First-principles data

Task: estimate the HSE06+D3(BJ) result for C6H8F4Hg2N2 (space group P-1).
Answer: ΔH_f -0.5 eV/atom

Q: What does r²SCAN give for La2SbSe (space group Imma)?
A: The ΔH_f is -1.9 eV/atom.

Q: What does PBEsol give for Ba2Co3P3 (space group Immm)?
A: The ΔH_f is -0.6 eV/atom.

Q: What does MS-B86bl give for HfZrTa6Ge4 (space group Amm2) (remark: doubtful: it includes the strain energy of another functional's geometry)?
A: The ΔH_f is -0.5 eV/atom.

Task: estimate the r²SCAN result for Au2CuZn (space group P4/mmm).
Answer: ΔH_f -0.1 eV/atom

Task: estimate the MS2 result for SrBaHf2O6 (space group P4/mmm).
Answer: ΔH_f -3.6 eV/atom

Q: What does PBEsol give for Ba2CaMoO6 (space group C2/m)?
A: The ΔH_f is -2.8 eV/atom.

Q: What does SevenNet-l3i5 (machine-learned potential) give for Mo2Co5Ru (space group Amm2)?
A: The ΔH_f is -0.1 eV/atom.

Q: What does MS-PBEl give for CdYCu4 (space group F-43m)?
A: The ΔH_f is -0.3 eV/atom.

Q: What does r²SCAN give for La2ScO2 (space group I4/mmm)?
A: The ΔH_f is -2.2 eV/atom.

Task: estimate the rev-vdW-DF2 result for MoSn2S6 (space group P-31m).
Answer: ΔH_f -0.5 eV/atom

Task: estimate the PBEsol result for MgZrPd2 (space group P4/mmm).
Answer: ΔH_f -0.7 eV/atom

Task: estimate the SevenNet-0 (machine-learned potential) result for TiNi2Au (space group P4/mmm).
Answer: ΔH_f -0.4 eV/atom

Q: What does vdW-DF-C09 give for In2B3N3P2 (space group R3m) (remark: doubtful: it includes the strain energy of another functional's geometry)?
A: The ΔH_f is -0.1 eV/atom.

Q: What does HSE06 give for CaSbAsO6 (space group P-31m) (remark: doubtful: it includes the strain energy of another functional's geometry)?
A: The ΔH_f is -1.9 eV/atom.

Q: What does RPA@r²SCAN give for silicon(IV) sulfide (space group C2/m)?
A: The ΔH_f is -0.6 eV/atom.
In experiments on SiS2 (Ibam), the formation enthalpy is -250.6 kJ/mol (298 K).

Q: What does AM05 give for dibarium stannate (space group Fddd) (remark: doubtful: it includes the strain energy of another functional's geometry)?
A: The ΔH_f is -2.3 eV/atom.

Task: estimate the HSE06 result for plumbous oxide (space group F-43m) (remark: doubtful: it includes the strain energy of another functional's geometry).
Answer: ΔH_f -0.8 eV/atom
Measurements on PbO (litharge, P4/nmm) find a formation enthalpy of -217.3 kJ/mol (298 K).

Task: estimate the PET-OMat-S (machine-learned potential) result for VNi (space group P4/mmm).
Answer: ΔH_f -0.2 eV/atom

Task: estimate the r²SCAN+D3(BJ)-ATM result for Ca6Al2O (space group Fm-3m).
Answer: ΔH_f -0.8 eV/atom

Q: What does rVV10 give for BiAs7S12 (space group Pm) (remark: doubtful: the reference from which the result counts may be unsound)?
A: The ΔH_f is -0.2 eV/atom.

Q: What does PET-OMat-S (machine-learned potential) give for HoFe3Cu2 (space group P6/mmm)?
A: The ΔH_f is 0.0 eV/atom.

Q: What does PBEsol give for Zr6TiV3Ag2 (space group I4mm) (remark: doubtful)?
A: The ΔH_f is 0.1 eV/atom.

Task: estimate the rev-vdW-DF2 result for WTi2S2Se4 (space group P3m1).
Answer: ΔH_f -0.9 eV/atom